PBEsol predicts that TiSn3S6Se2 (R-3m) has an optical absorption threshold at 10 per micron of 1.061 eV, a R(589 nm) of 32.91 %, an index of refraction at 589 nm of 3.243, an imaginary refractive index (589 nm) of 1.153, an index of refraction at 193 nm of 1.718 and an imaginary refractive index (193 nm) of 2.277.